Simulation summary

Calculations on the conversion of adsorbed CH₃OH to adsorbed CH₃O plus adsorbed hydrogen on Ru(101̄5) covered beforehand by 0.6 p-cymene per nm² (1.69 nm² cell, cymene: p-cymene) with rev-vdW-DF2 (remark: this method missed its lab check on clean surfaces' barriers; the search may have missed a lower arrangement of the layer) yield an intrinsic activation energy of the surface step, from the adsorbed reactant of 0.53 eV and an activation barrier for the back reaction starting from separately adsorbed products of 1.55 eV.